Calculated properties

1. Cs₂GeCl₅Br in I4mm, -1.5% [001] uniaxial strain: HSE06 me* 0.64 mₑ
2. CTl₄Cl₆O in R3m: GLLB-SC (remark: doubtful) me* 1.21 mₑ